Simulation summary

r²SCAN predicts that La6MoO12 (space group #148) has a calculated E_gap of 2.78 eV.
r2SCAN+U gives BeNiF6 (space group R-3) a net spin moment of 0.00 μB/atom.
r2SCAN+rVV10 gives Cr2S3 (space group #12) a conduction-band density of states effective mass of 2.11 m₀, a minimum directional electron effective mass of 0.16 m₀, a m*e along the heaviest axis of 19.47 m₀, an interband spacing to the next-higher band at the electron band edge of 0.73 eV, a valence-band DOS effective mass of 1.58 m₀ and a lowest hole effective mass in any crystal direction of 0.68 m₀.
r2SCAN+rVV10 predicts that KSeCN (space group #160) has a ρ of 2.51 g/cm3, an energy relative to the most stable decomposition products of 244 meV per atom and a cohesion energy of 4.35 eV/atom. When KSeCN (P21/c) is measured, the density is 2.347 g/cm³.